First-principles data

- N on O's site in amorphous In-Ga-Zn oxide (In:Ga:Zn = 3:1:2), charge +1, as N bonded to an O, with O bonded to Ga at 2.00 Å, Zn at 2.03 Å, and N bonded to Zn at 1.93 Å, In at 2.19 Å, In at 2.26 Å: r2SCAN (remark: a learned potential made the glass) O–N distance 1.480 Å, highest defect-mode frequency in the harmonic, fixed-host approximation 833 cm^-1, net Bader charge of that oxygen atom -0.88 e, net Bader charge of that nitrogen atom -0.85 e